Computed values

| compound | space group | case | functional | remark | result |
|---|---|---|---|---|---|
| Ni$_3$CoSi$_8$ | Pmmm | - | SevenNet-0 (machine-learned potential) | - | E$_{form}$ -0.41 eV/atom |
| C16 NiZr$_2$ | I4/mcm | titanium on the zirconium site (TiZr), 1 out of 16 | DFT-r2SCAN | - | DOS near E$_F$ (about ±0.4 eV) 1.095 states/eV per atom |
| MoWSSe$_3$ | P3m1 | neutral selenium on the tungsten site (SeW), simulation box of 24 atoms | PBE+D3(BJ) | - | mean outward relaxation of the nearest neighbours around the defect 0.077 angstrom; largest host-atom relaxation distance 0.155 angstrom |
| ZnO | P42/mnm | N substituting for O, under +3% of biaxial strain in the (001) plane, 1 in 16 | DFT-PBEsol | - | length of lattice vector a 5.693 angstrom; cell length c 3.121 angstrom; average distance from the dopant site to its 4 nearest neighbors 1.936 angstrom; ΔV/V (per-atom volumes) -0.478 % |
| MoTi | Cmmm | neutral molybdenum vacancy (VMo), 32-atom supercell, Ti-rich conditions | DFT-r2SCAN | - | E$_f$ 2.86 eV |
| SnGeSi4 | C2221 | - | DFT-PBE | doubtful: it includes the strain energy of another functional's geometry | E$_{mix}$ (ref. GeSi$_2$ and SnSi$_2$, both I-4m2) 6.303 meV per atom |
| Ti$_2$ZrN$_3$(001) | Immm | thickness t = 13.9 Å | MACE-MPA-0 (machine-learned potential) | - | surface energy 2.69 J m⁻² |
| In2GaSbAs2 | P3m1 | neutral As interstitial, 36-atom cell, from the pure elements | r²SCAN+rVV10 | doubtful: it includes the strain energy of another functional's geometry | E$_f$ 2.43 eV |